Calculated properties

DFT (PBEsol) run on Bi2Se2Te, neutral Te vacancy in a sheet, 35-atom cell finished: E_vac − E_CBM = 4.80 eV
DFT (PBEsol) run on ThN, slab model of the (001) surface, t ≈ 13 Å, outermost Th atoms replaced with La finished: mean nearest-neighbour (NN) spacing = 2.442 angstrom, thickness between the outermost atoms = 10.32 angstrom, dNN between a substituted site and the rest of the film = 2.472 angstrom
PET-OMAD-S (machine-learned potential) run on CuAu-ordered Ga2SbAs [P-4m2], neutral Ga-on-Sb antisite, 32-atom cell, from the pure elements finished: formation energy = 1.17 eV
DFT (PBE) run on C15 LaNi2 [Fd-3m], Pt_{Ni}, sublattice concentration 1/16 finished: a-axis lattice constant = 7.409 angstrom, average distance from the dopant site to its 6 nearest neighbors = 2.669 angstrom, volume change per atom = 1.496 %
DFT (r2SCAN) run on Pt5Rh3 [I4/mmm] finished: K0 = 276 GPa
DFT (r2SCAN) run on Li2ZnOSe [P4/mmm], Zn_{Li}⁰, 40-atom supercell, elemental reference states finished: formation energy = 2.43 eV
DFT (PBEsol) run on AlAs [Cmc21], Vac_{Al}⁰, 32-atom supercell at -1% (10-10) epitaxial strain (remark: doubtful) finished: M_tot per cell = 0.405 Bohr magnetons, maximum site-projected spin moment = 0.034 Bohr magnetons
PET-OMat-S (machine-learned potential) run on ZrSiS [P4/nmm], S_{i}⁰, 24-atom supercell, elemental reference states finished: formation energy = 4.62 eV
DFT (PBEsol) run on Ga2SbP [P-4m2] finished: K0 = 65 GPa
DFT (LDA) run on hexagonal FeTe, (10-10) facet, film thickness 3.6 Å finished: total magnetic moment per atom = 1.21 Bohr magnetons per atom
DFT (r2SCAN) run on Hf8Zr4Al3Ga [Fmm2] finished: formation enthalpy = -0.16 eV per atom
DFT (PBEsol) run on Ge7Si [R3], Sb_{Ge} (site 2 of 3), sublattice concentration 1/28 finished: DOS near EF (about ±0.4 eV) = 0.246 states/eV per atom
HSE06@PBE run on orthorhombic MgSiN2 [Pna21], (010) surface, 9.7 Å film finished: E_vac − E_CBM = 2.25 eV
DFT (PBE) run on Co2ZrSi2 [I4/mmm] (remark: doubtful: it includes the strain energy of another functional's geometry) finished: formation enthalpy = -0.79 eV per atom
DFT (PBE) run on L10 PdPt [P4/mmm], Pt_{Pd}⁰, periodic cell with 32 atoms finished: avg. 1NN radial relaxation around the defect (+ outward, − inward) = -0.001 angstrom, greatest distance moved by any host atom = 0.015 angstrom
DFT (PBE) run on cubic BN finished: a-axis lattice constant = 3.626 angstrom, crystallographic density Dx = 3.459 g/cm³, mean nearest-neighbour (NN) spacing = 1.570 angstrom, mean N–neighbor distance (4 nearest neighbors) = 1.570 angstrom; vs observed: a = 3.62 Å (zincblende, 298 K), density 3.45 g/cm³ (zincblende, 298 K)